niobium(IV) carbide [P6$_{3}$/mmc, no. 194] by DFT-r2SCAN -> color coordinate L* 74, CIE 1976 a* coordinate 6, b* coordinate in CIELAB colour space 5, CIELAB chroma C* 8
Al$_{2}$GaPt$_{9}$ [P4/mmm, no. 123] by DFT-r2SCAN -> color coordinate L* 83, CIE 1976 a* coordinate 0.00, b* coordinate in CIELAB colour space -3, CIELAB chroma C* 3